{"compound": "V2WSi6", "space_group": "C222", "method": "HSE06", "lowest optical phonon at the zone centre (negative if imaginary) [cm⁻¹]": 170.6}
{"compound": "K2CdO2", "space_group": "I4/mmm, tetragonal", "method": "PET-OMat-S (machine-learned potential)", "lowest optical phonon at the zone centre (negative if imaginary) [cm⁻¹]": 79.60, "mean lattice thermal conductivity at 300 K [W/(m K)]": 1.932, "lattice thermal conductivity across the c axis at 300 K [W/(m K)]": 1.778, "lattice thermal conductivity along the c axis at 300 K [W/(m K)]": 2.242, "mean lattice thermal conductivity at 300 K with a single isotope of each element [W/(m K)]": 1.946}